- β-NaN3, started as R3m: GGA-PBEsol energy relative to the R-3m phase 0.00 meV per atom